According to r2SCAN+rVV10 on r2SCAN geometries, the recoil ejection of MgF from the surface of initially bare MgO(100), with O replaced by 2 F at 8.5 per nm² (kick along the outward normal to the group MgF as a whole with ligands that it shared with its neighbours, which has 3 Mg-F, 1 Mg-O and 1 F-Mg bonds to the surface and whose Mg is outermost, 1.41 nm² cell at 0 K) (remark: not checked against measurements) has an energy cost of removing a neutral MgF group with both fragment and surface held rigid of 10.27 eV.
According to HSE06 on r2SCAN+rVV10 geometries, the polar Pca2₁ phase of Hf0.75Zr0.25O2 with 6.25 cat.% Mg and compensating vacancies on 3.12% of O sites (stress-free, one SQS (Hf23Zr7Mg2O62), homogeneous switching, polar layers become spacers and spacers become polar) (remark: not checked against measurements) has a polarisation switching barrier of 57.2 meV per formula unit.
According to PBEsol ΔSCF on HSE06+D3(BJ) geometries, a Mo atom (bonded to 5 S at 2.35 to 2.39 Å; 4.1 Å from the defect's centre; 3.0 Å into the monolayer MoS2 from the other interface) at an S vacancy with added 2 F (charge -1; spin moment 1 μB; 0.7 Å into the monolayer MoS2 from the interface) in a stack of amorphous SiO2 on single-layer MoS2 (remark: atoms' shifts narrowly missed their lab check; one small model of the interface; includes a wider rearrangement of the stack; atoms move off their sites) has an initial-state part of the Mo 3d shift (relative to the mean line inside the monolayer MoS2 without the defect) of -0.71 eV and a final-state (screening) part of the Mo 3d shift (relative to the mean line inside the monolayer MoS2 without the defect) of 0.01 eV.
At the RPBE level, F diffusion along the coincidence interface between Mo (110) and the Ti-terminated (111) face of TiN (commensurate 14:13 interface supercell, rotated 0.8°, TiN strained 0.2%/-2.7%) (remark: the same calculation in r2SCAN missed its lab check; an idealized interface) shows an energy of F in the substitutional position above its ground-state configuration there of 0.93 eV and an interstitial F energy relative to the most stable F site there of 0.00 eV.
According to r2SCAN + one-dimensional multiphonon theory with HSE06 coupling, the C_N–H_i complex in beta-silicon nitride in P63/m, #176 (on N bonded to 3 Si at 1.74 Å on average, magnetization 1 μB per cell at charge -1 and 0 μB per cell at charge -2, not the lowest-energy form at charge -2) (remark: one charge is never the lowest (negative U); the pair isn't bound at some charges; from an extrapolated curve; other routes probably dominate; such values missed their lab check badly, and real capture can be far faster) has a σp (direct multiphonon, 300 K, q = -2) of 3.1e-23 cm².
At the TASK on r2SCAN geometries level, Zn-doped Si3Ge (P-4m2, 6.25% of Ge sites substituted, 7.5×10²⁰ cm⁻³) (long-range-ordered alloy, regularly spaced neutral dopants, constrained to the pristine r2SCAN cell, no SO coupling) (remark: not checked against measurements) shows a theoretical forbidden energy gap of the dopant-free host of 0.756 eV.
At the r2SCAN+rVV10 level, a short-circuited Ru(0001)/Hf0.5Zr0.5O2(111)/Ru(0001) capacitor with a polar Pca2_1 film (6 cation planes thick, ordered alloy, hcp Ru strained to fit the film, abrupt single-domain model, polarization counted from cubic fluorite, with Pt in place of the metal of the electrode's first plane at its top interface, polarized toward the top interface, planes counted from the interface that the polarization points away from) (remark: not checked against measurements) shows a PDOS of cation plane 1 at the Fermi level of 0.078 per eV per cation, a PDOS of cation plane 2 at the Fermi level of 0.0044 per eV per cation, a PDOS of cation plane 3 at the Fermi level of 0.00021 per eV per cation, a PDOS of cation plane 4 at the Fermi level of 0.00017 per eV per cation, a PDOS of cation plane 5 at the Fermi level of 0.0027 per eV per cation and a PDOS of cation plane 6 at the Fermi level of 0.044 per eV per cation.
According to rev-vdW-DF2, SiHCl3 on the Si-terminated (112) surface of tetragonal MoSi2 bearing 2.4 (CH3)3CN species per nm² (surface cell area 1.65 nm²) has an intra-adsorbate Cl–Si bond length of 2.05 Å and an intra-adsorbate Si–H bond length of 1.48 Å.
According to RPBE ΔSCF on r2SCAN+rVV10 geometries, an O atom (in ORu; bonded to Ru, and to 2 Ta of the surface) of reacted RuO4 (split into ORu (on Ta) and 3 × O (on Ta)) on clean Ta(110) (surface concentration Γ = 0.81 nm⁻²) (remark: not checked against measurements; other products may be lower) has an O 1s binding energy shift relative to O bonded to Ru in gas-phase RuO4 (work function of the adsorbate-free surface added) of -3.92 eV.
At the r2SCAN level, an In atom (bonded to 5 O; to 6 O without the defect; 3.56 Å from the defect) at an O vacancy holding two H (charge 0; as two H on metals; the missing O was bonded to 3 In; nearest metals In at 1.9 Å, In at 2.1 Å, In at 2.3 Å, In at 3.1 Å and Ga at 3.4 Å) in a-In–Ga–Zn–O with cation ratio In:Ga:Zn = 2:1:1 (remark: not checked against measurements; a learned potential made the glass; with the core hole its sign may differ) shows an initial-state chemical shift of the In 1s binding energy from its mean in the defect-free film of 0.40 eV and an initial-state In 1s core-level shift (CLS) from the same atom's binding energy in the pristine structure of 0.02 eV.
According to HSE06, interstitial W in alpha-MoO3 in Pnma has a distance between W and its nearest neighbor O in the +6 charge state of 1.84 Å, a distance between W and its nearest neighbor O in the +5 charge state of 1.80 Å, a distance between W and its nearest neighbor O in the +3 charge state of 1.77 Å, a distance between W and its nearest neighbor O in the +2 charge state of 1.75 Å, a distance between W and its nearest neighbor O in the +1 charge state of 1.83 Å and a distance between W and its nearest neighbor O in the 0 charge state of 1.82 Å.
According to LAK on r2SCAN geometries, an O atom (bonded to 2 In and 2 Zn; 2.94 Å from the defect) at interstitial H (charge -1; as H on metal; nearest metals Zn at 1.6 Å, Ga at 1.7 Å, Ga at 3.5 Å, In at 3.5 Å and In at 3.6 Å) in amorphous In-Ga-Zn oxide (In:Ga:Zn = 1:1:2) (remark: such values missed their lab check; a learned potential made the glass; usually not the lowest form at this charge) has a ¹⁷O quadrupolar coupling constant C_Q of 1.43 MHz.